First-principles data

When the reaction Si-C + CH3OH → Si-OCH3 + H-C of one molecule with one Si-C bond in SiOCN glass (H atomic fraction 11%, model stoichiometry Si40O40N18C10H14) (one site selected for low TS energy, d(Si–C) = 1.91 Å, attacked Si with 1 O and 3 C neighbors, leaving C with 4 Si, ∠Si–C–Si = 106°, 107°, 122° from the attacked bond) is calculated with transition-state theory on r²SCAN+rVV10 (remark: not checked against measurements; the glass is a bond-switching model; no tunnelling or back reaction), the log10 of the prefactor in s⁻¹ (including the zero-point term, 25 °C) is 13.6, the log10 of the rate constant in s⁻¹ (once the molecule is beside the bond, 400 °C) is -0.5, the log10 of the rate per bond in s⁻¹ (in equilibrium with the gas at 1 bar, 400 °C) is -4.1, the log10 of the prefactor in s⁻¹ (including the zero-point term, 400 °C) is 12.4, the log10 of the rate constant in s⁻¹ (once the molecule is beside the bond, 900 °C) is 4.7 and the log10 of the rate per bond in s⁻¹ (in equilibrium with the gas at 1 bar, 900 °C) is -0.5.